Si at the Σ7 [0001] symmetric tilt grain boundary with (21-30) boundary plane in hcp Ru, 1.64 solute atoms/nm² | RPBE (remark: the same calculation in r2SCAN missed its lab check) | segregation energy from its most stable site in bulk Ru (negative if bound) (most stable site): -1.31 eV